Simulation summary

Within r²SCAN+rVV10, one adsorbed Cl atom on an W(100) substrate (remark: the slab's magnetism may be an artefact) is found to have a nearest-neighbor W distance at the lowest-energy site of 2.48 Å, a Δz from the clean surface's topmost atom, at the most stable binding site of 2.13 Å, a Bader charge at the lowest-energy site of -0.65 e and an adatom spin moment magnitude (Hirshfeld) at the preferred adsorption site of 0.00 Bohr magnetons.